Computed values

Calculations on Ga5AlSn in P4/mmm with r2SCAN-L yield an average DOS within approximately ±0.4 eV of the Fermi level of 0.388 states/eV per atom.